According to SevenNet-0+D3(BJ) (machine-learned potential), In4SiGe3O14 (space group R-3m) has a Debye temperature Θ_D from the average sound velocity of 534.0 K.